{"formula": "amorphous-phase ZrO2", "case": "reaction Zr-O + H2O → Zr-OH + H-O of one molecule with one Zr-O bond, in the product state for one representative 2.02 Å Zr–O bond, attacked Zr initially coordinated by 7 O, leaving O by 3 Zr at 107° and 145° to that bond", "xc": "r2SCAN+rVV10", "remark": "a learned potential made the glass; other bonds change too; the attacked bond doesn't fully break", "d(Zr–O) between the attacked and leaving atoms [Å]": 2.03, "interatomic distance from the attacked Zr center to the O of the reacting molecule [Å]": 2.32, "distance between the O of the molecule and the transferred H [Å]": 3.26, "O(leaving)–H(transferred) distance [Å]": 1.00}